Relaxed structures from a DFT study of an Al vacancy near the interface of pseudomorphic Al0.5Ga0.5N on GaN(0001)

They can include metastable forms and reference structures, such as a clean host or a free molecule. Learned potentials proposed many of the starting structures, and made any amorphous part.

A periodic cell (Al39Ga120N160, charge -2, net moment 1 μB), relaxed in r2SCAN:
319
Lattice="12.7344 0 0 0 11.0283 0 0 0 25.6158" pbc="T T T"
N -0.001 1.839 0.729
N 3.178 1.835 0.682
N 6.367 1.837 0.725
N 9.547 1.835 0.681
N 1.587 4.593 0.681
N 4.774 4.593 0.722
N 7.955 4.591 0.675
N 11.143 4.595 0.727
N 6.362 7.349 0.657
N 3.182 7.352 0.724
N 9.551 7.352 0.721
N 12.73 7.35 0.682
N 1.59 10.109 0.729
N 4.77 10.107 0.676
N 7.959 10.109 0.721
N 11.139 10.107 0.683
Ga 1.594 0.921 1.342
Ga 4.768 0.914 1.325
Ga 7.961 0.919 1.337
Ga 11.135 0.915 1.329
Ga 0.002 3.679 1.342
Ga 3.176 3.672 1.326
Ga 6.37 3.678 1.335
Ga 9.542 3.672 1.325
Ga 1.585 6.429 1.327
Ga 4.781 6.436 1.328
Ga 7.948 6.43 1.314
Ga 11.143 6.435 1.339
Ga 3.188 9.191 1.337
Ga 6.36 9.182 1.314
Ga 9.552 9.191 1.336
Ga 12.727 9.186 1.33
N 1.591 0.919 3.301
N 4.771 0.916 3.291
N 7.958 0.918 3.298
N 11.138 0.917 3.294
N -0.001 3.676 3.301
N 3.179 3.674 3.292
N 6.367 3.676 3.297
N 9.546 3.674 3.291
N 1.587 6.431 3.292
N 4.776 6.433 3.292
N 7.954 6.431 3.284
N 11.142 6.433 3.299
N 3.183 9.19 3.298
N 6.363 9.187 3.284
N 9.55 9.19 3.297
N 12.73 9.188 3.294
Ga 3.183 1.837 3.928
Ga 6.364 1.837 3.923
Ga 9.548 1.837 3.928
Ga 12.731 1.836 3.926
Ga 1.591 4.594 3.929
Ga 4.773 4.595 3.921
Ga 7.957 4.596 3.925
Ga 11.139 4.594 3.925
Ga 3.182 7.35 3.922
Ga 9.546 7.35 3.921
Ga 6.366 7.351 3.923
Ga 12.733 7.351 3.929
Ga 1.589 10.107 3.925
Ga 4.775 10.107 3.925
Ga 7.954 10.106 3.921
Ga 11.14 10.108 3.929
N 3.182 1.837 5.886
N 6.365 1.837 5.882
N 9.549 1.837 5.886
N 12.732 1.837 5.886
N 1.59 4.594 5.886
N 4.773 4.594 5.881
N 7.957 4.594 5.883
N 11.14 4.594 5.884
N 3.181 7.351 5.882
N 6.365 7.351 5.882
N 9.548 7.351 5.882
N 12.732 7.351 5.886
N 1.589 10.108 5.885
N 4.774 10.108 5.883
N 7.956 10.107 5.881
N 11.14 10.108 5.886
Ga 1.589 0.918 6.522
Ga 4.774 0.918 6.521
Ga 7.956 0.917 6.52
Ga 11.14 0.918 6.523
Ga 3.182 3.675 6.522
Ga 6.364 3.675 6.52
Ga 9.548 3.675 6.521
Ga 12.731 3.675 6.523
Ga 1.59 6.432 6.522
Ga 4.773 6.432 6.52
Ga 7.957 6.432 6.52
Ga 11.139 6.432 6.521
Ga 3.182 9.188 6.521
Ga 6.365 9.189 6.52
Ga 9.547 9.188 6.521
Ga 12.732 9.189 6.522
N 1.589 0.918 8.477
N 4.773 0.918 8.473
N 7.956 0.917 8.475
N 11.14 0.918 8.475
N 3.182 3.675 8.474
N 6.364 3.675 8.475
N 9.548 3.675 8.474
N 12.732 3.675 8.478
N 1.59 6.432 8.474
N 4.773 6.432 8.474
N 7.957 6.432 8.472
N 11.14 6.432 8.476
N 3.181 9.189 8.476
N 6.365 9.189 8.472
N 9.548 9.189 8.476
N 12.732 9.189 8.475
Ga 3.183 1.838 9.117
Ga 6.364 1.836 9.118
Ga 9.549 1.838 9.117
Ga 12.731 1.837 9.121
Ga 1.591 4.595 9.117
Ga 4.772 4.594 9.12
Ga 7.957 4.595 9.117
Ga 11.139 4.593 9.12
Ga 3.181 7.35 9.119
Ga 9.546 7.35 9.12
Ga 6.366 7.352 9.116
Ga 12.733 7.351 9.117
Ga 1.589 10.107 9.119
Ga 4.775 10.108 9.117
Ga 7.955 10.107 9.119
Ga 11.141 10.108 9.117
N 3.184 1.838 11.065
N 6.363 1.835 11.068
N 9.55 1.838 11.065
N 12.73 1.837 11.073
N 1.592 4.595 11.065
N 4.771 4.593 11.069
N 7.959 4.596 11.063
N 11.138 4.593 11.071
N 3.18 7.349 11.069
N 9.545 7.349 11.069
N 0 7.352 11.065
N 6.367 7.352 11.061
N 1.587 10.107 11.069
N 4.777 10.109 11.063
N 7.954 10.106 11.069
N 11.143 10.11 11.064
Ga 1.592 0.919 11.712
Ga 4.772 0.916 11.723
Ga 7.957 0.917 11.713
Ga 11.137 0.917 11.722
Ga -0.001 3.678 11.714
Ga 3.18 3.675 11.724
Ga 6.367 3.675 11.711
Ga 9.545 3.675 11.723
Ga 1.589 6.431 11.723
Ga 4.777 6.434 11.715
Ga 7.953 6.432 11.727
Ga 11.14 6.434 11.713
Ga 3.184 9.19 11.71
Ga 6.363 9.186 11.726
Ga 9.549 9.189 11.711
Ga 12.73 9.188 11.722
N 6.398 3.691 13.649
N 3.213 9.209 13.647
N 9.582 9.208 13.649
N 1.622 0.937 13.655
N 4.743 0.9 13.677
N 7.988 0.936 13.653
N 11.11 0.901 13.678
N 0.03 3.696 13.658
N 3.15 3.657 13.677
N 9.518 3.658 13.677
N 1.559 6.414 13.676
N 7.924 6.415 13.677
N 4.808 6.452 13.653
N 11.172 6.451 13.653
N 6.334 9.169 13.676
N 12.702 9.172 13.677
Ga 0 1.84 14.288
Al 3.184 1.838 14.278
Ga 6.367 1.837 14.295
Al 9.546 1.838 14.276
Al 1.593 4.597 14.279
Ga 4.779 4.597 14.294
Al 7.954 4.596 14.282
Ga 11.139 4.598 14.293
Al 12.733 7.35 14.275
Ga 3.188 7.354 14.293
Al 6.367 7.352 14.3
Ga 9.545 7.353 14.298
Ga 1.595 10.108 14.288
Al 4.776 10.105 14.281
Ga 7.957 10.106 14.299
Al 11.138 10.107 14.273
N 3.146 1.819 16.161
N 6.394 1.845 16.24
N 9.518 1.818 16.159
N 0.028 1.859 16.238
N 1.559 4.579 16.165
N 4.809 4.6 16.226
N 7.919 4.565 16.154
N 11.169 4.614 16.24
N 6.331 7.331 16.174
N 12.701 7.333 16.158
N 3.208 7.378 16.225
N 9.584 7.377 16.228
N 1.616 10.129 16.236
N 4.731 10.088 16.153
N 7.998 10.124 16.228
N 11.113 10.092 16.159
Al 1.597 0.923 16.81
Ga 4.764 0.898 16.827
Al 7.963 0.91 16.821
Ga 11.129 0.914 16.814
Al 0.004 3.686 16.813
Ga 3.184 3.677 16.831
Al 6.373 3.676 16.816
Ga 9.528 3.676 16.828
Ga 1.593 6.436 16.831
Al 11.138 6.444 16.819
Al 3.193 9.192 16.812
Al 9.55 9.19 16.811
Ga 12.724 9.182 16.814
Al 4.787 6.437 16.869
Ga 7.929 6.435 16.899
Ga 6.356 9.164 16.899
N 1.611 0.931 18.702
N 8.021 0.969 18.704
N 0.031 3.696 18.703
N 6.402 3.681 18.704
N 4.62 6.34 18.669
N 8.127 6.29 18.747
N 11.211 6.461 18.702
N 3.206 9.218 18.703
N 9.598 9.217 18.7
N 6.33 9.408 18.745
N 4.707 0.936 18.778
N 11.121 0.89 18.772
N 3.118 3.63 18.777
N 9.549 3.618 18.778
N 1.526 6.422 18.778
N 12.701 9.174 18.772
Ga 0.004 1.846 19.333
Al 3.157 1.84 19.338
Ga 6.372 1.83 19.322
Al 9.559 1.826 19.339
Al 1.588 4.604 19.328
Ga 4.782 4.616 19.325
Al 7.967 4.588 19.328
Ga 11.139 4.614 19.324
Ga 3.215 7.345 19.327
Ga 9.54 7.346 19.32
Al 12.729 7.352 19.338
Ga 1.6 10.107 19.334
Al 4.777 10.118 19.329
Ga 7.949 10.106 19.32
Al 11.135 10.099 19.335
N 3.133 1.814 21.24
N 9.524 1.812 21.241
N 7.928 4.549 21.239
N 1.55 4.577 21.233
N 12.696 7.337 21.24
N 4.72 10.101 21.239
N 11.11 10.088 21.235
N 6.396 1.848 21.303
N 0.028 1.857 21.305
N 4.797 4.59 21.311
N 11.174 4.616 21.303
N 3.194 7.375 21.312
N 9.598 7.376 21.307
N 1.616 10.128 21.307
N 8.005 10.137 21.306
N 6.332 7.33 21.48
Al 4.74 6.411 21.829
Ga 7.979 6.41 21.804
Ga 6.359 9.217 21.804
Al 1.589 0.918 21.866
Ga 4.76 0.918 21.854
Al 7.965 0.921 21.857
Ga 11.135 0.91 21.862
Al 0 3.681 21.858
Ga 3.167 3.666 21.854
Al 6.367 3.672 21.855
Ga 9.546 3.666 21.856
Ga 1.577 6.431 21.856
Al 11.146 6.438 21.859
Al 3.184 9.191 21.86
Al 9.552 9.19 21.857
Ga 12.723 9.185 21.862
N 1.622 0.938 23.768
N 4.736 0.903 23.829
N 7.995 0.943 23.764
N 11.108 0.896 23.832
N 0.033 3.695 23.764
N 3.141 3.652 23.829
N 6.401 3.693 23.764
N 9.52 3.652 23.829
N 1.55 6.41 23.83
N 4.795 6.444 23.757
N 7.933 6.405 23.816
N 11.18 6.451 23.765
N 3.213 9.211 23.767
N 6.33 9.181 23.816
N 9.588 9.211 23.765
N 12.697 9.169 23.832
Al 6.363 7.35 24.349
Ga 0.002 1.84 24.384
Al 3.177 1.836 24.391
Ga 6.369 1.839 24.378
Al 9.547 1.835 24.391
Al 1.586 4.593 24.39
Ga 4.776 4.593 24.373
Al 7.956 4.592 24.38
Ga 11.145 4.597 24.38
Al 12.729 7.349 24.392
Ga 3.183 7.353 24.375
Ga 9.551 7.352 24.371
Ga 1.594 10.11 24.384
Al 4.772 10.108 24.381
Ga 7.959 10.11 24.37
Al 11.137 10.105 24.393

A periodic cell (Al39Ga120N160, charge +3), relaxed in r2SCAN:
319
Lattice="12.7344 0 0 0 11.0283 0 0 0 25.6158" pbc="T T T"
N 6.358 7.341 0.649
N 3.176 1.825 0.689
N 6.361 1.828 0.731
N 9.538 1.826 0.681
N 12.727 1.829 0.729
N 1.581 4.584 0.688
N 4.77 4.59 0.722
N 7.949 4.587 0.679
N 11.134 4.586 0.727
N 3.18 7.342 0.723
N 9.541 7.342 0.724
N 12.722 7.343 0.687
N 1.585 10.101 0.733
N 4.774 10.092 0.663
N 7.944 10.094 0.708
N 11.13 10.098 0.682
Ga 6.353 9.172 1.35
Ga 1.588 0.914 1.37
Ga 4.763 0.901 1.353
Ga 7.956 0.908 1.362
Ga 11.129 0.907 1.355
Ga 3.17 3.664 1.356
Ga 6.363 3.67 1.366
Ga 9.539 3.662 1.355
Ga 12.731 3.669 1.368
Ga 1.578 6.42 1.355
Ga 4.775 6.428 1.361
Ga 7.942 6.422 1.351
Ga 11.141 6.424 1.368
Ga 3.184 9.185 1.361
Ga 9.546 9.187 1.362
Ga 12.719 9.178 1.358
N 1.589 0.915 3.311
N 4.77 0.908 3.299
N 7.956 0.91 3.304
N 11.136 0.912 3.301
N 3.179 3.669 3.301
N 6.364 3.67 3.307
N 9.543 3.668 3.3
N 12.731 3.672 3.309
N 1.587 6.427 3.301
N 4.776 6.429 3.302
N 7.95 6.427 3.295
N 11.138 6.429 3.309
N 3.184 9.186 3.303
N 6.361 9.18 3.294
N 9.546 9.185 3.304
N 12.728 9.184 3.303
Ga 3.182 1.832 3.948
Ga 6.362 1.83 3.943
Ga 9.546 1.831 3.946
Ga 12.729 1.832 3.945
Ga 1.589 4.59 3.947
Ga 4.771 4.59 3.944
Ga 7.955 4.59 3.946
Ga 11.137 4.588 3.944
Ga 3.18 7.347 3.943
Ga 6.364 7.347 3.949
Ga 9.544 7.346 3.943
Ga 12.732 7.347 3.947
Ga 1.589 10.103 3.944
Ga 4.773 10.102 3.948
Ga 7.953 10.101 3.945
Ga 11.139 10.104 3.947
N 0 1.836 5.896
N 3.186 1.836 5.899
N 6.366 1.835 5.896
N 9.549 1.835 5.897
N 1.593 4.593 5.897
N 4.775 4.595 5.896
N 7.958 4.594 5.896
N 11.142 4.592 5.895
N 0.001 7.35 5.897
N 3.185 7.351 5.896
N 6.367 7.351 5.899
N 9.549 7.35 5.896
N 1.593 10.106 5.896
N 4.777 10.107 5.899
N 7.957 10.106 5.897
N 11.142 10.106 5.897
Ga 1.592 0.917 6.53
Ga 4.776 0.917 6.533
Ga 7.958 0.917 6.531
Ga 11.143 0.918 6.528
Ga 0.001 3.674 6.53
Ga 3.184 3.675 6.53
Ga 6.367 3.674 6.528
Ga 9.551 3.675 6.528
Ga 1.593 6.431 6.529
Ga 4.775 6.432 6.533
Ga 7.959 6.431 6.532
Ga 11.143 6.431 6.528
Ga 0.001 9.188 6.529
Ga 3.184 9.188 6.533
Ga 6.367 9.188 6.535
Ga 9.55 9.188 6.531
N 1.596 0.921 8.49
N 4.779 0.919 8.494
N 7.961 0.919 8.493
N 11.147 0.922 8.484
N 0.005 3.679 8.488
N 3.188 3.679 8.487
N 6.369 3.677 8.488
N 9.554 3.678 8.484
N 1.597 6.435 8.486
N 4.78 6.436 8.494
N 7.961 6.435 8.49
N 11.147 6.435 8.486
N 0.005 9.192 8.486
N 3.189 9.193 8.495
N 6.37 9.192 8.496
N 9.552 9.193 8.492
Ga 0.004 1.841 9.114
Ga 3.187 1.843 9.114
Ga 6.369 1.842 9.115
Ga 9.558 1.842 9.108
Ga 1.598 4.598 9.114
Ga 4.778 4.596 9.115
Ga 7.964 4.595 9.111
Ga 11.147 4.596 9.112
Ga 0.007 7.354 9.111
Ga 3.186 7.353 9.116
Ga 6.372 7.355 9.118
Ga 9.556 7.352 9.11
Ga 1.595 10.112 9.115
Ga 4.78 10.112 9.12
Ga 7.961 10.111 9.119
Ga 11.15 10.113 9.108
N 0.006 1.843 11.079
N 3.192 1.85 11.079
N 6.37 1.847 11.084
N 9.562 1.845 11.071
N 1.604 4.603 11.079
N 4.78 4.6 11.081
N 7.967 4.597 11.073
N 11.149 4.598 11.076
N 0.014 7.358 11.074
N 3.189 7.356 11.083
N 6.377 7.361 11.092
N 9.56 7.354 11.075
N 1.599 10.116 11.082
N 4.786 10.115 11.098
N 7.962 10.114 11.097
N 11.155 10.117 11.07
Ga 1.599 0.929 11.695
Ga 4.778 0.934 11.701
Ga 7.97 0.938 11.683
Ga 11.15 0.925 11.7
Ga 0.009 3.683 11.694
Ga 3.19 3.686 11.711
Ga 6.373 3.689 11.699
Ga 9.56 3.682 11.701
Ga 1.598 6.437 11.708
Ga 4.779 6.435 11.693
Ga 7.975 6.431 11.695
Ga 11.157 6.436 11.69
Ga 0.007 9.194 11.7
Ga 3.184 9.192 11.694
Ga 6.373 9.193 11.707
Ga 9.571 9.192 11.68
N 9.606 9.213 13.647
N 4.75 0.921 13.688
N 11.123 0.91 13.678
N 1.635 0.95 13.661
N 8.001 0.963 13.656
N 0.045 3.705 13.657
N 3.169 3.677 13.697
N 6.401 3.71 13.669
N 9.534 3.667 13.676
N 1.581 6.427 13.692
N 7.952 6.413 13.67
N 4.814 6.457 13.662
N 11.192 6.458 13.651
N 3.217 9.21 13.669
N 12.717 9.18 13.678
N 6.349 9.181 13.754
Al 9.573 1.857 14.245
Al 6.392 7.31 14.214
Al 0.014 7.36 14.244
Al 4.75 10.14 14.211
Ga 8.02 10.146 14.195
Al 11.165 10.122 14.239
Ga 0.009 1.852 14.256
Al 3.186 1.861 14.251
Ga 6.376 1.86 14.257
Al 1.601 4.606 14.252
Ga 4.786 4.614 14.285
Al 7.977 4.597 14.252
Ga 11.157 4.605 14.257
Ga 3.2 7.354 14.273
Ga 9.573 7.352 14.253
Ga 1.593 10.124 14.253
N 7.936 4.576 16.145
N 12.724 7.342 16.148
N 11.125 10.102 16.145
N 3.162 1.845 16.163
N 9.53 1.825 16.152
N 0.038 1.866 16.227
N 6.402 1.872 16.238
N 1.571 4.588 16.159
N 11.184 4.62 16.226
N 6.374 7.326 16.15
N 9.607 7.383 16.209
N 1.634 10.143 16.228
N 4.743 10.111 16.168
N 8.016 10.146 16.232
N 4.824 4.669 16.291
N 3.25 7.377 16.272
Ga 6.391 9.191 16.324
Al 1.599 0.94 16.775
Ga 11.149 0.923 16.777
Ga 4.775 0.954 16.769
Al 7.974 0.951 16.76
Al 0.01 3.688 16.781
Ga 3.187 3.706 16.791
Al 6.391 3.704 16.792
Ga 9.555 3.686 16.783
Ga 1.594 6.434 16.777
Ga 8.004 6.421 16.845
Al 11.164 6.44 16.778
Al 4.837 6.495 16.826
Ga 0.004 9.19 16.765
Al 3.176 9.2 16.773
Al 9.589 9.183 16.754
N 4.734 0.935 18.747
N 1.631 0.96 18.682
N 7.991 0.951 18.674
N 0.045 3.701 18.684
N 6.409 3.7 18.699
N 8.078 6.326 18.716
N 11.217 6.456 18.676
N 3.171 9.217 18.68
N 9.628 9.195 18.663
N 12.711 9.164 18.739
N 11.119 0.887 18.752
N 9.543 3.633 18.751
N 3.172 3.71 18.764
N 1.566 6.417 18.75
N 4.89 6.572 18.86
Ga 0.001 1.86 19.324
Al 3.147 1.9 19.322
Ga 6.376 1.861 19.342
Al 9.591 1.862 19.317
Al 1.58 4.601 19.331
Al 7.987 4.606 19.296
Ga 11.155 4.608 19.308
Ga 9.552 7.306 19.289
Al 12.726 7.348 19.319
Al 11.19 10.103 19.317
Ga 1.525 10.15 19.327
Ga 4.817 4.572 19.382
Ga 3.075 7.404 19.378
Al 4.424 10.297 19.426
Ga 8.302 10.275 19.397
N 5.745 7.488 19.53
N 5.873 7.397 20.799
N 3.129 1.806 21.209
N 9.502 1.784 21.206
N 7.912 4.542 21.209
N 1.538 4.566 21.221
N 12.684 7.334 21.21
N 4.695 10.104 21.213
N 7.97 10.097 21.248
N 11.089 10.074 21.206
N 0.016 1.847 21.284
N 6.388 1.845 21.29
N 4.78 4.562 21.313
N 11.161 4.603 21.281
N 3.13 7.371 21.304
N 9.592 7.363 21.273
N 1.601 10.128 21.282
Ga 6.316 9.215 21.79
Al 1.573 0.918 21.875
Al 7.947 0.935 21.883
Ga 11.133 0.896 21.872
Ga 4.746 0.954 21.898
Ga 3.128 3.641 21.889
Ga 9.565 3.621 21.868
Al 6.36 3.663 21.89
Al 12.722 3.664 21.869
Al 4.612 6.34 21.863
Ga 8.201 6.26 21.917
Ga 1.518 6.403 21.893
Al 11.174 6.418 21.865
Al 3.128 9.182 21.904
Al 9.57 9.163 21.883
Ga 12.709 9.175 21.879
N 4.8 6.444 23.712
N 6.316 9.132 23.723
N 1.617 0.931 23.757
N 4.73 0.886 23.823
N 7.981 0.917 23.751
N 11.097 0.887 23.815
N 3.134 3.642 23.828
N 9.504 3.639 23.812
N 0.023 3.686 23.756
N 6.393 3.678 23.763
N 1.541 6.4 23.83
N 7.91 6.398 23.783
N 11.166 6.443 23.751
N 3.201 9.202 23.764
N 9.574 9.201 23.75
N 12.687 9.16 23.821
Al 3.162 1.823 24.424
Ga 6.362 1.824 24.418
Al 9.541 1.818 24.414
Ga 12.728 1.833 24.408
Al 1.571 4.578 24.422
Ga 4.768 4.577 24.407
Al 7.942 4.556 24.421
Ga 11.14 4.584 24.408
Ga 3.168 7.346 24.409
Al 6.343 7.332 24.382
Al 12.718 7.342 24.422
Ga 9.565 7.356 24.417
Ga 1.576 10.111 24.417
Al 4.756 10.091 24.397
Ga 7.951 10.091 24.391
Al 11.132 10.103 24.416

A periodic cell (Al39Ga120N160, charge +3), relaxed in r2SCAN:
319
Lattice="12.7344 0 0 0 11.0283 0 0 0 25.6158" pbc="T T T"
N 3.172 1.846 0.685
N 6.359 1.849 0.729
N 9.536 1.845 0.682
N 12.723 1.846 0.731
N 1.579 4.601 0.684
N 4.768 4.61 0.714
N 7.947 4.613 0.658
N 11.132 4.603 0.73
N 3.178 7.358 0.718
N 6.356 7.358 0.659
N 9.532 7.356 0.707
N 12.719 7.359 0.685
N 1.58 10.118 0.733
N 4.767 10.114 0.674
N 7.944 10.115 0.716
N 11.126 10.115 0.684
Ga 4.76 0.922 1.35
Ga 3.17 3.682 1.349
Ga 9.53 3.683 1.347
Ga 1.576 6.437 1.349
Ga 7.939 6.439 1.349
Ga 6.349 9.191 1.348
Ga 1.587 0.931 1.366
Ga 7.953 0.928 1.362
Ga 11.125 0.923 1.354
Ga 6.364 3.693 1.353
Ga 12.73 3.685 1.366
Ga 4.772 6.446 1.359
Ga 11.133 6.444 1.36
Ga 3.179 9.2 1.358
Ga 9.541 9.198 1.355
Ga 12.716 9.194 1.355
N 1.587 0.926 3.311
N 4.767 0.922 3.299
N 7.953 0.922 3.307
N 11.132 0.923 3.303
N 3.178 3.681 3.299
N 6.363 3.684 3.301
N 9.538 3.681 3.297
N 12.728 3.683 3.311
N 1.583 6.438 3.3
N 4.772 6.44 3.304
N 7.948 6.437 3.297
N 11.134 6.44 3.306
N 3.179 9.196 3.304
N 6.358 9.191 3.297
N 9.543 9.194 3.302
N 12.724 9.194 3.304
Ga 3.179 1.844 3.944
Ga 6.36 1.843 3.938
Ga 9.544 1.844 3.944
Ga 12.727 1.842 3.943
Ga 1.587 4.601 3.943
Ga 4.77 4.6 3.941
Ga 7.952 4.601 3.945
Ga 11.133 4.6 3.941
Ga 3.177 7.357 3.94
Ga 6.361 7.357 3.946
Ga 9.541 7.356 3.942
Ga 12.728 7.356 3.944
Ga 1.585 10.113 3.94
Ga 4.77 10.114 3.943
Ga 7.951 10.111 3.941
Ga 11.134 10.113 3.944
N 3.182 1.84 5.898
N 6.364 1.841 5.895
N 9.547 1.841 5.899
N 12.731 1.839 5.899
N 1.59 4.597 5.898
N 4.774 4.597 5.898
N 7.956 4.598 5.901
N 11.138 4.597 5.898
N 3.182 7.354 5.896
N 6.366 7.354 5.901
N 9.546 7.353 5.899
N 12.731 7.353 5.899
N 1.589 10.111 5.896
N 4.774 10.111 5.898
N 7.955 10.11 5.898
N 11.138 10.11 5.899
Ga 1.59 0.92 6.529
Ga 4.773 0.921 6.528
Ga 7.955 0.921 6.527
Ga 11.14 0.921 6.528
Ga 3.182 3.678 6.528
Ga 6.364 3.677 6.531
Ga 9.548 3.678 6.531
Ga 12.732 3.678 6.527
Ga 1.59 6.435 6.527
Ga 4.772 6.435 6.53
Ga 7.957 6.435 6.533
Ga 11.139 6.435 6.53
Ga 3.18 9.192 6.527
Ga 6.364 9.192 6.531
Ga 9.547 9.191 6.53
Ga 12.732 9.192 6.527
N 1.594 0.918 8.492
N 4.777 0.918 8.489
N 7.958 0.918 8.491
N 11.144 0.918 8.489
N 0.003 3.675 8.491
N 3.185 3.675 8.489
N 6.369 3.674 8.497
N 9.55 3.675 8.495
N 1.595 6.432 8.488
N 4.777 6.433 8.496
N 7.961 6.431 8.499
N 11.143 6.433 8.496
N 0.003 9.19 8.489
N 3.184 9.19 8.49
N 6.367 9.188 8.494
N 9.551 9.187 8.496
Ga 0.002 1.836 9.113
Ga 3.186 1.838 9.114
Ga 6.366 1.834 9.117
Ga 9.553 1.834 9.111
Ga 1.596 4.595 9.113
Ga 4.774 4.592 9.114
Ga 7.961 4.592 9.118
Ga 11.146 4.591 9.112
Ga 0.007 7.353 9.11
Ga 3.183 7.353 9.114
Ga 6.369 7.351 9.117
Ga 9.552 7.35 9.119
Ga 1.593 10.108 9.116
Ga 4.774 10.11 9.111
Ga 7.958 10.109 9.112
Ga 11.148 10.109 9.11
N 0.004 1.833 11.083
N 3.192 1.838 11.082
N 6.368 1.83 11.09
N 9.556 1.83 11.079
N 1.603 4.594 11.081
N 4.777 4.589 11.084
N 7.965 4.59 11.099
N 11.149 4.587 11.083
N 6.377 7.348 11.097
N 9.555 7.346 11.103
N 0.014 7.35 11.078
N 3.187 7.351 11.083
N 1.597 10.104 11.087
N 4.778 10.107 11.079
N 7.96 10.106 11.083
N 11.152 10.107 11.078
Ga 1.6 0.917 11.697
Ga 4.774 0.911 11.712
Ga 7.964 0.915 11.698
Ga 11.15 0.914 11.704
Ga 0.014 3.671 11.693
Ga 3.188 3.671 11.712
Ga 6.362 3.667 11.695
Ga 9.563 3.661 11.697
Ga 1.601 6.429 11.709
Ga 4.772 6.426 11.688
Ga 7.964 6.426 11.701
Ga 11.164 6.425 11.683
Ga 0.007 9.186 11.705
Ga 3.189 9.187 11.704
Ga 6.366 9.196 11.696
Ga 9.557 9.199 11.686
N 1.635 0.935 13.664
N 4.748 0.889 13.698
N 7.993 0.923 13.673
N 11.124 0.896 13.686
N 9.538 3.636 13.684
N 0.048 3.691 13.661
N 3.17 3.657 13.699
N 6.393 3.681 13.673
N 1.582 6.412 13.694
N 4.807 6.444 13.658
N 11.203 6.439 13.659
N 3.225 9.2 13.677
N 6.338 9.175 13.681
N 9.587 9.218 13.665
N 12.713 9.167 13.686
N 7.944 6.405 13.754
Al 7.971 4.537 14.204
Al 6.342 7.368 14.194
Ga 9.614 7.372 14.194
Al 11.162 10.111 14.247
Ga 0.015 1.835 14.258
Al 3.193 1.836 14.259
Ga 6.368 1.82 14.265
Al 9.562 1.814 14.251
Al 1.607 4.591 14.255
Ga 4.78 4.602 14.279
Ga 11.164 4.58 14.252
Ga 3.197 7.349 14.279
Al 0.029 7.351 14.251
Ga 1.601 10.111 14.262
Al 4.78 10.103 14.267
Ga 7.953 10.1 14.269
N 6.353 7.33 16.129
N 3.168 1.823 16.169
N 6.401 1.845 16.242
N 9.515 1.792 16.163
N 0.038 1.853 16.229
N 7.945 4.542 16.157
N 1.578 4.574 16.162
N 11.183 4.599 16.231
N 12.726 7.326 16.16
N 9.613 7.364 16.234
N 1.628 10.128 16.233
N 4.766 10.063 16.19
N 11.115 10.08 16.155
N 4.83 4.649 16.281
Ga 7.984 6.42 16.311
N 3.256 7.363 16.271
N 7.969 10.089 16.267
Al 1.605 0.925 16.788
Ga 4.771 0.899 16.79
Al 7.955 0.895 16.79
Ga 11.155 0.907 16.776
Ga 9.579 3.638 16.766
Al 0.027 3.671 16.785
Ga 3.194 3.679 16.799
Al 6.368 3.662 16.777
Ga 1.615 6.422 16.789
Al 11.185 6.414 16.764
Al 4.838 6.473 16.828
Ga 6.355 9.13 16.829
Ga 0.006 9.184 16.785
Al 3.182 9.194 16.798
Al 9.563 9.197 16.768
N 7.97 0.864 18.699
N 11.132 0.898 18.743
N 1.635 0.963 18.686
N 9.548 3.607 18.739
N 0.055 3.706 18.685
N 6.398 3.668 18.676
N 11.215 6.427 18.671
N 3.17 9.229 18.692
N 9.587 9.218 18.674
N 4.741 0.854 18.758
N 3.209 3.703 18.767
N 1.614 6.417 18.757
N 4.985 6.666 18.816
N 12.695 9.166 18.755
N 6.23 8.939 18.874
Al 3.189 1.85 19.332
Ga 6.341 1.76 19.343
Al 9.565 1.752 19.326
Ga 0.023 1.857 19.333
Al 1.614 4.6 19.336
Ga 11.181 4.57 19.345
Al 0.068 7.354 19.329
Ga 1.575 10.145 19.34
Al 11.174 10.143 19.33
Al 7.963 4.182 19.432
Ga 4.837 4.638 19.364
Ga 3.186 7.421 19.367
N 6.231 7.427 19.386
Ga 9.898 7.532 19.421
Ga 7.942 10.028 19.363
Al 4.689 10.075 19.369
N 6.229 7.391 20.938
N 3.135 1.834 21.216
N 9.496 1.821 21.207
N 1.546 4.584 21.219
N 7.908 4.583 21.195
N 12.673 7.335 21.209
N 4.691 10.112 21.234
N 11.082 10.091 21.209
N 0.016 1.864 21.286
N 6.384 1.867 21.284
N 4.8 4.632 21.289
N 11.164 4.613 21.285
N 3.167 7.397 21.299
N 9.562 7.375 21.259
N 1.592 10.144 21.291
N 7.964 10.123 21.288
Al 4.712 6.452 21.819
Ga 7.898 6.454 21.763
Ga 6.307 9.227 21.832
Al 1.581 0.935 21.877
Ga 4.735 0.935 21.888
Al 7.947 0.931 21.876
Ga 11.129 0.921 21.88
Al 0.005 3.679 21.878
Ga 3.153 3.678 21.876
Al 6.333 3.679 21.892
Ga 9.564 3.662 21.895
Ga 1.554 6.429 21.885
Al 11.154 6.418 21.891
Al 3.143 9.215 21.895
Al 9.536 9.227 21.892
Ga 12.708 9.193 21.88
N 7.885 6.435 23.718
N 4.809 6.478 23.699
N 4.729 0.911 23.824
N 7.979 0.944 23.752
N 11.092 0.907 23.818
N 1.615 0.953 23.759
N 0.022 3.707 23.758
N 3.14 3.671 23.817
N 6.39 3.705 23.753
N 9.5 3.666 23.817
N 1.54 6.422 23.823
N 11.158 6.461 23.756
N 3.195 9.225 23.767
N 6.311 9.166 23.772
N 9.571 9.217 23.754
N 12.681 9.178 23.82
Al 3.166 1.848 24.417
Ga 6.36 1.847 24.412
Al 9.531 1.839 24.416
Ga 12.728 1.85 24.41
Al 1.575 4.602 24.416
Ga 4.767 4.619 24.393
Al 7.937 4.611 24.387
Ga 11.14 4.603 24.415
Ga 3.175 7.369 24.396
Al 6.344 7.362 24.39
Ga 9.53 7.361 24.386
Al 12.716 7.362 24.418
Ga 1.576 10.128 24.414
Al 4.752 10.115 24.404
Ga 7.943 10.117 24.397
Al 11.127 10.116 24.417
